PW6B95-D3(BJ)//ωB97X-D3(BJ) gives the reactant complex of the gas-phase ligand exchange CuI + Al(CH3)2Cl → CuCl + Al(CH3)2I (singlet) (remark: not checked against measurements) an enthalpy at 298 K relative to the separated reactants of -122.6 kJ/mol.

r²SCAN-D4//ωB97X-D3(BJ) gives the product complex of the gas-phase ligand exchange GaF3 + BBr3 → GaBrF2 + BBr2F (singlet) (remark: not checked against measurements) an enthalpy at 298 K relative to the separated reactants of -139.6 kJ/mol.

ωB97M-V//ωB97X-D3(BJ) predicts that the reactant complex of the gas-phase oxidative addition Ir(C2H4)Cp + N2H4 → Ir(C2H4)(NH2)2Cp (spin-zero state) (remark: not checked against measurements) has an enthalpy at 298 K relative to the separated reactants of -140.8 kJ/mol.

PW6B95-D3(BJ)//ωB97X-D3(BJ) gives the initial complex of SiHI2CH3 with Al(CH3)3 on the gas-phase ligand-exchange pathway to SiI2(CH3)2 + AlH(CH3)2 (spin-zero state) (remark: not checked against measurements) an enthalpy at 298 K relative to the separated reactants of -31.0 kJ/mol.

ωB97M-V//ωB97X-D3(BJ) gives the product complex of the gas-phase ligand exchange Pt(CH3)3Cp + Al(CH3)3 → Pt(CH3)4 + Al(CH3)2Cp (singlet) (remark: not checked against measurements) an enthalpy at 298 K relative to the separated reactants of -22.4 kJ/mol.

PBE0-D3(BJ)//ωB97X-D3(BJ) predicts that the reactant adduct in the vapor-phase protolysis step ScCl3 + CH3SH → Sc(CH3S)Cl2 + HCl (spin-zero state) (remark: not checked against measurements) has an enthalpy at 298 K relative to the separated reactants of -113.3 kJ/mol.

PBE0-D3(BJ)//ωB97X-D3(BJ) predicts that the reactant complex of the gas-phase protolysis Ir(acac)(cod) + H2O2 → Ir(OOH)(cod) + Hacac (singlet; Hacac: acetylacetone (enol), acac: acetylacetonate, cod: 1,5-cyclooctadiene) (remark: not checked against measurements) has an enthalpy at 298 K relative to the separated reactants of -29.5 kJ/mol.

PBE0-D3(BJ)//ωB97X-D3(BJ) gives an intermediate in the gas-phase ligand-exchange reaction Ti(CH3)Cl3 + AlH(CH3)2 → TiHCl3 + Al(CH3)3 (total spin 0, having both the existing and the new bonds) (remark: not checked against measurements) an enthalpy at 298 K relative to the separated reactants of -57.9 kJ/mol.

PW6B95-D3(BJ)//ωB97X-D3(BJ) predicts that the initial complex of HfH3F with BH3 on the gas-phase ligand-exchange pathway to HfH4 + BH2F (spin-zero state) (remark: not checked against measurements) has an enthalpy at 298 K relative to the separated reactants of -242.7 kJ/mol.

ωB97M-V//ωB97X-D3(BJ) predicts that the product complex of the gas-phase protolysis Ni(EtCp)2 + HCl → Ni(EtCp)Cl + EtCpH (triplet; EtCpH: 1-ethylcyclopentadiene) (remark: not checked against measurements) has an enthalpy at 298 K relative to the separated reactants of -37.4 kJ/mol.

PW6B95-D3(BJ)//ωB97X-D3(BJ) gives the reactant complex of the gas-phase protolysis Mo(OH)3Cl2 + H2O → Mo(OH)4Cl + HCl (doublet) (remark: not checked against measurements) an enthalpy at 298 K relative to the separated reactants of -49.5 kJ/mol.

PW6B95-D3(BJ)//ωB97X-D3(BJ) gives the reactant complex of the gas-phase protolysis PtClF(CO)2 + HF → PtF2(CO)2 + HCl (singlet) (remark: not checked against measurements) an enthalpy at 298 K relative to the separated reactants of -40.0 kJ/mol.

ωB97M-V//ωB97X-D3(BJ) predicts that the initial complex of TaH2I3 with AlH3 on the gas-phase ligand-exchange pathway to TaH3I2 + AlH2I (spin-zero state) (remark: not checked against measurements) has an enthalpy at 298 K relative to the separated reactants of -133.6 kJ/mol.

ωB97M-V//ωB97X-D3(BJ) gives the reactant adduct in the vapor-phase protolysis step In(CH3O)2F + CH3OH → In(CH3O)3 + HF (spin-zero state) (remark: not checked against measurements) an enthalpy at 298 K relative to the separated reactants of -84.8 kJ/mol.

PBE0-D3(BJ)//ωB97X-D3(BJ) gives the product complex of the gas-phase abstraction V(N(CH3)2)4 + OH → V(CH3NCH2)(N(CH3)2)3 + H2O (triplet spin state) (remark: not checked against measurements) an enthalpy at 298 K relative to the separated reactants of -171.3 kJ/mol.

ωB97M-V//ωB97X-D3(BJ) predicts that an intermediate of the gas-phase silylation Ti(N(CH3)2)4 + SiH2Cl2 → Ti(N(CH3)2)3(SiHCl2) + HN(CH3)2 (singlet state, with the old Ti-N and the new H-N as its only reacting bonds) (remark: not checked against measurements) has an enthalpy at 298 K relative to the separated reactants of 63.0 kJ/mol.